First-principles data

compound; space group; case; functional; a-axis length [Å]; cell length c [Å]; density ρ [g/cm^3]; avg. NN distance rNN [Å]; shortest Nb nearest-neighbour distance [Å]; first-shell Nb bond distance (max.) [Å]
MoNbTe4; P-6m2; -3% uniaxial deformation along [11-20]; rVV10; 3.681; 14.07; 7.166; 2.791; 2.818; 2.838